Computed values

scalar-relativistic r²SCAN run on an isolated pair of neutral Al and Xe atoms, lowest electronic state found, positive if the Xe end is positive finished: dipole moment (1.2 Å apart) = 4.84 D, dipole moment (1.3 Å apart) = 4.81 D, dipole moment (1.4 Å apart) = 4.88 D, dipole moment (1.5 Å apart) = 4.99 D, dipole moment (1.6 Å apart) = 5.10 D, dipole moment (1.8 Å apart) = 5.15 D
PBE0-D3(BJ) run on gaseous YCl2(NMe2) finished: dipole moment = 3.02 D, HOMO energy = -6.68 eV, calculated HOMO-LUMO gap = 4.54 eV, zero-point energy = 217.9 kJ/mol, standard entropy at 298 K = 410 J/(mol K), harmonic wavenumber of the strongest infrared band = 2976 cm-1
ωB97X-D3(BJ) run on gaseous SiF3I finished: dipole moment = 1.22 D
ωB97X-D3(BJ) run on gaseous Rh(EtCp)(chd), chd: 1,3-cyclohexadiene finished: dipole moment = 0.20 D
ωB97M-V without VV10//ωB97X-D3(BJ) run on gaseous Pb(OH)3, name: trihydroxolead finished: dipole moment = 1.85 D
ωB97X-D3(BJ) run on gaseous BCl2SiH2Cl finished: dipole moment = 1.04 D
PBE0-D3(BJ) run on gaseous AlCl3(PMe3) finished: dipole moment = 7.64 D, HOMO energy = -8.10 eV, calculated HOMO-LUMO gap = 7.45 eV, zero-point energy = 313.9 kJ/mol, standard entropy at 298 K = 471 J/(mol K), harmonic wavenumber of the strongest infrared band = 548 cm-1
ωB97M-V without VV10//ωB97X-D3(BJ) run on gaseous MoO2FCl, name: chlorofluorodioxomolybdenum finished: dipole moment = 0.98 D
scalar-relativistic r²SCAN run on an isolated pair of neutral As and Zr atoms, lowest electronic state found, positive if the Zr end is positive finished: dipole moment (2.2 Å apart) = 5.10 D
scalar-relativistic r²SCAN run on isolated neutral He–Sc atom pair, lowest electronic state found, positive if the Sc end is positive finished: dipole moment (0.6 Å apart) = 1.39 D, dipole moment (0.7 Å apart) = 2.02 D, dipole moment (0.8 Å apart) = 2.67 D, dipole moment (0.9 Å apart) = 2.25 D, dipole moment (1 Å apart) = 1.61 D, dipole moment (1.1 Å apart) = 0.93 D
PBE0-D3(BJ) run on gaseous LaCp2(SiMe3) finished: dipole moment = 4.80 D, HOMO energy = -4.95 eV, calculated HOMO-LUMO gap = 3.49 eV, zero-point energy = 728.1 kJ/mol, standard entropy at 298 K = 587 J/(mol K), harmonic wavenumber of the strongest infrared band = 788 cm-1
PBE0-D3(BJ) run on gaseous Pt(dmap)2, dmap: 1-dimethylamino-2-propoxo finished: dipole moment = 0.53 D, HOMO energy = -4.74 eV, calculated HOMO-LUMO gap = 4.51 eV, zero-point energy = 912.3 kJ/mol, standard entropy at 298 K = 550 J/(mol K), harmonic wavenumber of the strongest infrared band = 3028 cm-1